{"formula": "Ca2AcPI4", "sg": "P3m1", "xc": "HSEsol", "formation energy [eV per atom]": -1.74}
{"formula": "ScZrRu2", "sg": "Fm-3m", "case": "(211) surface", "xc": "r²SCAN", "surface energy σ [J/m2]": 2.46}
{"formula": "Zn2Be4SeS5", "sg": "P1", "xc": "r2SCAN+rVV10", "bulk modulus K [GPa]": 89}
{"formula": "ReAlGe", "sg": "P4/nmm", "case": "(001) facet", "xc": "r²SCAN", "electron work function [eV]": 4.79}
{"formula": "Cu6MgO8", "sg": "Fm-3m", "xc": "r²SCAN", "formation energy [eV per atom]": -1.00}
{"formula": "Ba2TbGaSe5", "sg": "Cmc2_1", "xc": "HSE06", "remark": "4f levels left out", "computed minimum direct energy gap [eV]": 1.95, "computed band gap with SOC [eV]": 1.83}
{"formula": "Mo3N2", "sg": "P6_3/mcm", "xc": "r²SCAN", "total magnetic moment per atom [μ_B/atom]": 0.00}
{"formula": "Li20Al4H7F25", "sg": "R3", "xc": "HSE06", "computed minimum direct energy gap [eV]": 6.39}
{"formula": "BaHg3ZnTe5", "sg": "P213", "xc": "r²SCAN", "formation energy [eV per atom]": -0.62}
{"formula": "Zn2Ge2AsP3", "sg": "C2", "xc": "DD-RSH-CAM with spin-orbit coupling", "computed band gap Eg [eV]": 1.76}
{"formula": "Tl3CdICl4", "sg": "C2/m", "case": "(40-1) facet", "xc": "r2SCAN+rVV10", "surface energy σ [J/m2]": 0.23}
{"formula": "InP", "case": "element: P", "xc": "r2SCAN, with a core hole", "average P 2p3/2 binding energy (core-hole method) [eV]": 127.63, "span of 2p3/2 XPS binding energies over all phosphorus sites [eV]": 0.00}
{"formula": "LiSi6N4", "sg": "Cc", "xc": "r²SCAN", "atomic volume [Å^3/atom]": 13.0}
{"formula": "K3TlTiO2F4", "sg": "I4mm", "xc": "r2SCAN+rVV10", "atomic volume [Å^3/atom]": 16.5}
{"formula": "β-V2O5", "sg": "P2_1/m", "experimental value": "V2O5 (Pmmn): density 3.34 g/cm³", "xc": "r2SCAN+D4", "crystal density [g/cm³]": 3.82, "energy relative to the most stable decomposition products [meV per atom]": 24}
{"formula": "BaCa4Si2N6", "sg": "C2/c", "xc": "an estimate of Ce³⁺'s light (r2SCAN+U ΔSCF and a learned potential's force constants)", "estimated Stokes shift of the Ce³⁺ emission [eV]": 0.66, "estimated PL linewidth of each Ce(III) doublet component at T = 300 K [meV]": 333}
{"formula": "HfMo2O8", "sg": "P63/m", "xc": "r²SCAN", "formation energy [eV per atom]": -2.52}
{"formula": "Zn3GaS4Cl", "sg": "P-4", "case": "(001) facet", "xc": "r2SCAN+rVV10", "semilocal ionisation potential IP = E_vac − EV [eV]": 8.22, "semilocal EA [eV]": 5.77}
{"formula": "NbMo4B5", "sg": "I4_1/a", "xc": "r²SCAN", "modulus of rigidity [GPa]": 214, "E [GPa]": 523}
{"formula": "Sr2AgP", "sg": "R-3m", "xc": "r²SCAN", "bulk modulus K [GPa]": 28}
{"formula": "VS", "sg": "P2/m", "xc": "r²SCAN", "remark": "the magnetic order is undecided", "maximum atomic magnetic moment μ_max [μB]": 2.28, "saturation magnetic polarisation Js [T]": 0.00, "magnitude of the spin polarization at the Fermi level [%]": 0.00}
{"formula": "RbYTi2O6", "sg": "P4/mmm", "xc": "r²SCAN", "modulus of rigidity [GPa]": 41, "E [GPa]": 107}
{"formula": "In8Ga16AsN23", "sg": "Pm", "xc": "HSE06", "total magnetic moment per atom [μ_B/atom]": 0.00}
{"formula": "TlAg2Se2", "sg": "I4/mmm", "xc": "r²SCAN", "atomic volume [Å^3/atom]": 24.5}
{"formula": "Be2TeSe", "sg": "R3m", "xc": "HSE06+D3", "computed minimum direct energy gap [eV]": 3.41, "computed band gap with SOC [eV]": 2.04, "crystal density [g/cm³]": 4.96, "energy relative to the most stable decomposition products [meV per atom]": 48}
{"formula": "Mg2AsN3", "sg": "Cmc2_1", "xc": "r²SCAN", "crystal density [g/cm³]": 3.83, "energy relative to the most stable decomposition products [meV per atom]": -139, "energy of cohesion [eV per atom]": 4.10}
{"formula": "Na2LuBiTe4", "sg": "Imma", "xc": "r2SCAN+rVV10", "modulus of rigidity [GPa]": 22, "E [GPa]": 55}
{"formula": "Tl3Sc5O12", "sg": "R3", "case": "temperature: 1600", "xc": "PET-MAD", "thermal expansion anisotropy (α_max − α_min along the cell axes) from 300 K to 1600 K in MD with a universal potential [×10⁻⁶ K⁻¹]": 1.0}
{"formula": "Zn2Al2Se5", "sg": "Cc", "xc": "HSEsol", "computed minimum direct energy gap [eV]": 2.93, "crystal density [g/cm³]": 4.59, "energy relative to the most stable decomposition products [meV per atom]": 10}
{"formula": "SrThB4C2", "sg": "R-3m", "xc": "r²SCAN", "crystal density [g/cm³]": 6.24, "energy relative to the most stable decomposition products [meV per atom]": 66, "energy of cohesion [eV per atom]": 6.39, "density of states at the Fermi energy [per eV per atom]": 0.23}
{"formula": "NaCa2Ir2O7", "sg": "Cmc2_1", "xc": "r2SCAN+rVV10", "formation energy [eV per atom]": -1.84}
{"formula": "K2LiVSe4", "sg": "Fddd", "xc": "r2SCAN+rVV10", "atomic volume [Å^3/atom]": 27.9}